First-principles data

- amorphous hydrogenated silicon with 10 at.% hydrogen content (simulated as H12Si108), reaction Si-Si + HCl → Si-Cl + H-Si of one molecule with one Si-Si bond, at one 2.33 Å bond selected for its low-energy transition state, attacked Si coordinated to 4 Si, leaving Si to 4 Si at 89°, 111° and 134° to that bond: transition-state theory on r2SCAN+rVV10 (remark: not checked against measurements; a learned potential made the glass; other bonds change too; some cells of the glass have a lower form; no tunnelling or back reaction) common logarithm of the rate per bond in s⁻¹ at sorption equilibrium with 1 bar of gas at 400 °C 4.8, common logarithm of the rate per bond in s⁻¹ at sorption equilibrium with 1 bar of gas at 900 °C 5.6